First-principles data

compound; system; method; distance between the Ga and F atoms whose bond is broken in the reaction [Å]; MBO of the Ga–F bond that breaks in the reaction; distance between the H and Br atoms whose bond is broken in the reaction [Å]; MBO of the H–Br bond that breaks in the reaction; Ga–Br separation for the bond created by the reaction [Å]; MBO of the Ga–Br bond that forms in the reaction
post-reaction complex of the gas-phase protolysis GaF3 + HBr → GaBrF2 + HF; total electron spin 0; ωB97X-D3(BJ); 2.16; 0.29; 3.90; 0.00; 2.24; 1.18